Computed values

| crystal | system | method | remark | result |
|---|---|---|---|---|
| monoclinic Ga2O3 | complex of a tin substitutional on gallium and a calcium substitutional on gallium, Ga site (6 × O, 1.94–2.07 Å), q = 0 | DFT (r2SCAN) | such values missed their lab check, which had only other elements | initial-state chemical shift of the gallium 2p binding energy for one atom 2.7 Å from the centre of the defect, referenced to the perfect lattice -0.03 eV; initial-state chemical shift of the gallium 2p binding energy for one atom 2.8 Å from the centre of the defect, referenced to the perfect lattice 0.02 eV; Ga 2p binding energy shift from the defect-free crystal in the initial-state approximation, for one atom 4.1 Å from the defect centre (lower value of 2 site types at this distance) -0.22 eV; initial-state Ga 2p core-level shift (CLS, binding-energy scale) from pristine bulk for one atom in the shell 4.1 Å from the defect center, higher in value of the shell's 2 site classes 0.16 eV |
| GaP | complex of a sulfur substitutional on phosphorus and a cadmium substitutional on gallium, charge state 0 | DFT (r2SCAN) | such values missed their lab check, which had only other elements; one k-point can split like atoms by about 0.3 eV | mean initial-state Ga 2p binding energy shift of 3 atoms at 3.0 Å from the defect centre, relative to the pristine crystal 0.46 eV; mean initial-state P 2p binding energy shift of 3 atoms at 3.1 Å from the defect centre, relative to the pristine crystal -0.42 eV; mean initial-state P 2p binding energy shift of 2 atoms at 4.0 Å from the defect centre, relative to the pristine crystal 0.10 eV; mean initial-state P 2p binding energy shift of 3 atoms at 4.8 Å from the defect centre, relative to the pristine crystal 0.10 eV; mean initial-state Ga 2p binding energy shift of 3 atoms at 4.9 Å from the defect centre, relative to the pristine crystal -0.13 eV |
| GaAs | complex of an arsenic-site vacancy and a tin substitutional on gallium, charge state +2 | DFT (r2SCAN) | such values missed their lab check, which had only other elements; one k-point can split like atoms by about 0.3 eV | mean initial-state Ga 2p binding energy shift of 2 atoms at 3.2 Å from the defect centre, relative to the pristine crystal 1.03 eV; initial-state chemical shift of the gallium 2p binding energy for one atom 3.3 Å from the centre of the defect, referenced to the perfect lattice 1.08 eV |